DFT results

| Formula | Theory | Shortest bond from adsorbate C to surface Ru [Å] | Shortest bond from adsorbate H to surface Ru [Å] | C-H bond length within the adsorbate [Å] | Longest C-C bond length within the adsorbate [Å] |
|---|---|---|---|---|---|
| CH2CHCHCH2 adsorbed on Ru(10-11) | rev-vdW-DF2 | 2.10 | 1.95 | 1.15 | 1.46 |